First-principles data

According to GGA-PBEsol, wurtzite AlN doped with 33.3% In on the cation sites ((0001) film, ε<sub>xx</sub> = ε<sub>yy</sub> = +3%, single SQS cell (Al<sub>32</sub>In<sub>16</sub>N<sub>48</sub>), single ferroelectric domain) (remark: not checked against measurements) has a piezoelectric tensor component e<sub>33</sub> of 1.87 C/m2, a piezoelectric tensor component e<sub>31</sub> of -0.43 C/m2, a piezoelectric tensor component e<sub>15</sub> of -0.22 C/m2 and an effective thin-film piezoelectric coefficient e<sub>31</sub>,f of -1.15 C/m2.